Simulation summary

Crystal, Space group, System, Theory, Remark, Energy of substitution [eV]
TaVC2, R-3m, "Mo_Ta defect, 1 in 7", PBEsol, -, 1.32
Sc2InN3, P-3m1, "Ge_In defect, under +3% of biaxial strain in the (0001) plane ({111} on the underlying cubic axes), 1 in 4", SevenNet-0 (machine-learned potential), -, 0.87
ThOs2B2, Fddd, "Zr_Th defect, 1 in 6", r2SCAN+D3(BJ)-ATM, doubtful: it includes the strain energy of another functional's geometry, 1.21
CdHgTe2, P-4m2, "Ga substituting for Cd, 1 in 8", PET-OMat-S (machine-learned potential), -, 0.34
Mo3ReS8, Pmm2, "I_S defect (site 1 of 4), 1 in 16", PET-OMAD-S (machine-learned potential), doubtful: it includes the strain energy of another functional's geometry, 1.61
inverse spinel magnesium gallium oxide, Imma, "Zn_Ga defect (4-fold site), 1 in 16", r2SCAN+rVV10, -, 3.49
InGa5P3As3, Pm, "Ge_P defect (next to 3 Ga and 1 In), 1 in 6", PBEsol, -, 1.30
MnFePtNi5, Immm, "Au_Pt defect, 1 in 4", PBEsol, -, 0.91
SnGeSi, P3m1, "Al_Sn defect (next to 4 Ge), 1 in 8", rSCAN, doubtful: it includes the strain energy of another functional's geometry, -0.24
PtTe2, P-3m1, "As substituting for Te, 1 in 18", PET-MAD-S 1.6 (machine-learned potential), doubtful: it includes the strain energy of another functional's geometry, 0.36
In2GaPAs2, P3m1, "Si_In defect (next to 3 As and 1 P), 1 in 8", r2SCAN, doubtful: it includes the strain energy of another functional's geometry, 1.04
Ga4As3P, P-43m, "Te_P defect, 1 in 4", PBE, doubtful: it includes the strain energy of another functional's geometry, 0.95